Computed values

- MoN (space group Pnma), Cr on Mo's site: DFT (r2SCAN) q_Bader(Cr) 1.45 e, atomic magnetic moment of chromium 2.08 Bohr magnetons, Ω_rel -2.6 Å3, shortest Cr-N interatomic distance 2.09 Å
- ruthenium monosilicide (space group Pm-3m), chromium diffusing by the vacancy mechanism, replacing ruthenium, with a ruthenium-site vacancy as its partner: DFT (r2SCAN) Bader charge on Cr at the saddle point 0.32 e, m_Cr at the TS 0 Bohr magnetons, transition-state relaxation volume -0.2 Å3, d_min(Cr-Si) at the TS 2.42 Å, d_min(Cr-Ru) at the TS 2.90 Å